DFT results

Ga dangling bond with two Sb and one O back-bond near the Al2O3/Ga-terminated GaSb(001) interface, 0.2 Å into the GaSb from interface 1, the upper cation-terminated (001) face of GaSb against Al2O3, total charge 0, reaction: Ga• + HF → Ga-F + H / HISS (remark: one path at one site in one model; the released atom ends up bonded, not free; an end point may not be fully relaxed; the path dips below its start; the reactants have a lower arrangement; not checked against measurements) / relative energy of the initial state (zero: separated neutral dangling bond and HF gas molecule) 0.00 eV
near-interface Ga dangling bond backed by three N, SiO2 on the polar faces of Al0.25Ga0.75N, 0.6 Å into the Al0.25Ga0.75N from interface 1, the metal face, (0001), of Al0.25Ga0.75N against SiO2, total charge 0, reaction: among the atoms of Ga• + HF, a step that breaks F-H and forms Al-F and O-H / DFT-HSE06 (remark: one path at one site in one model; an end point may not be fully relaxed; the start is hardly a minimum; not checked against measurements) / relative energy of the initial state (zero: separated neutral dangling bond and HF gas molecule) -0.43 eV
a Ge dangling bond (backed by three Ge) near the interface of GeO2 on Ge(001), 1.5 Å into the Ge from interface 2, total charge 0, reaction: Ge• + HF → Ge-F + H / DFT-r2SCAN (remark: one path at one site in one model; the released atom ends up bonded, not free; not checked against measurements) / relative energy of the initial state (zero: separated neutral dangling bond and HF gas molecule) -0.33 eV / ETS relative to neutral DB + HF(g) 1.23 eV / energy change from the isolated neutral dangling bond and gaseous HF to the final state 0.76 eV
Si₂Ge≡Ge• centre near the SiO2/relaxed Si0.75Ge0.25(001) interface, 0.9 Å into the Si0.75Ge0.25 from interface 1, total charge 0, reaction: Ge• + HF → Ge-F + H / r2SCAN+rVV10 (remark: one path at one site in one model; the released atom ends up bonded, not free; not checked against measurements) / relative energy of the initial state (zero: separated neutral dangling bond and HF gas molecule) -0.36 eV / ETS relative to neutral DB + HF(g) 0.88 eV